{"formula": "α-cristobalite SiO2(101) with 4.9 single silanols per nm²", "case": "C atom (in C3H8ClOSi; bonded to 3 H and C) of the adsorbed product of the step O-Si(nPr)Cl2* + H2O → O-Si(nPr)Cl(OH)* + HCl (earlier: Si(nPr)Cl3 binds at O-H and loses Cl as HCl), coverage 0.61 per nm²", "xc": "HSE06 ΔSCF on r2SCAN+rVV10 geometries", "remark": "its lab check passed, but had no case like this; the product may have lower forms", "BE(C 1s) relative to E_vac of the surface prior to adsorption (single-line experimental calibration) [eV]": 289.96}